Computed values

Task: estimate the rVV10 result for a neutral hydrogen interstitial defect (Hᵢ) in MnCl₂Br₂ [P1̄] (30-site supercell).
Answer: largest shift of a host atom 0.305 Å

Task: estimate the r²SCAN result for a neutral copper interstitial defect (Cuᵢ) in Rb₂OsF₆ [P3̄m1] (27-site supercell).
Answer: largest shift of a host atom 0.116 Å

Q: What does r²SCAN give for a neutral oxygen interstitial defect (Oᵢ) in W₅Mo₃ [Pmm2] (32-site supercell)?
A: The largest shift of a host atom is 0.315 Å.

Q: What does r²SCAN give for a neutral boron self-interstitial (Bᵢ) in Ti₄BTe₂ [I4/m] (28-site supercell)?
A: The largest shift of a host atom is 0.504 Å.